DFT results

chalcopyrite AgInSe2 in I-42d, no. 122, (110) facet, t_film = 8.8 Å; PBE; mean distance to the nearest neighbour 2.591 Å; distance between the film's outermost nuclei 7.493 Å; shortest distance between two atoms 2.525 Å